Simulation summary

formula & space group & case & functional & remark & result \\
\hline
AlScTa2O8 & #3 & at 4 GPa & PBEsol & - & lattice constant a 4.631 angstrom; b-axis length 5.544 angstrom; c-axis lattice parameter 4.966 angstrom; calculated density 7.317 g/cm^3; average nearest-neighbor distance ⟨dNN⟩ 1.919 angstrom; shortest Al–neighbor distance in the first coordination shell 1.898 angstrom \\
YNb & #221 & - & PET-OMAD-S (machine-learned potential) & - & relative total energy (P-6m2 phase taken as zero) 73.60 meV per atom \\
Bi2TiCrO8 & I-4 & - & PBE & doubtful & me* 1.88 m_0 \\
GaAlPSb & #156 & - & PBE & - & lattice constant a 4.121 angstrom; c-axis lattice parameter 6.821 angstrom; calculated density 4.128 g/cm^3; average nearest-neighbor distance ⟨dNN⟩ 2.469 angstrom \\
AgIn & #123 & +1% biaxial strain in the (100) plane & PBE & - & DOS near EF (about ±0.2 eV) 0.330 states/eV per atom; Fermi velocity averaged over the Fermi surface 11.93 10⁵ m/s; mean in-plane normal stress in the tension-positive convention 0.312 GPa \\
Pb4STe3 & #6 & - & PBEsol & doubtful & me* 0.21 m_0 \\
TiNbSi2 & Pmmm & +3% uniaxial strain along [010], other dimensions held & LDA & without LO-TO splitting & ω_max(Γ) 381 cm⁻¹ \\
MoVN2 & P4/mmm & at 20 GPa & WC & - & Fermi velocity averaged over the Fermi surface 4.734 10⁵ m/s \\
SiGe & #6 & +0.8% uniaxial strain along [010] & PBE & - & cell volume per atom 22.2 Å³/atom \\
Bi6Se2Te7 & #12 & - & LDA & - & me* 0.11 m_0 \\
Y2PdCdSn4 & #123 & - & PET-OMat-S (machine-learned potential) & - & incompressibility 65 GPa \\
Mg3ZnO4 & #166 & +0.5% uniaxial strain along [11-20] & PBE & - & calculated min. direct gap 3.124 eV \\
MoGeSi & #107 & - & r²SCAN & without LO-TO splitting & ω_max(Γ) 364 cm⁻¹ \\
NbVN2 & Pmm2 & - & PBEsol & - & DOS near EF (about ±0.2 eV) 0.135 states/eV per atom; arithmetic mean of the Voigt and Reuss shear moduli 242.2 GPa; isotropic Young's modulus in the Voigt–Reuss–Hill (VRH) scheme 586.9 GPa \\
CrS2 & Fd-3m & +1.5% biaxial strain in the (001) plane & PBEsol & - & calculated bandgap energy 0.00 eV \\
WC-type VN & P-6m2 & - & WC & doubtful & DOS near EF (about ±0.2 eV) 0.148 states/eV per atom \\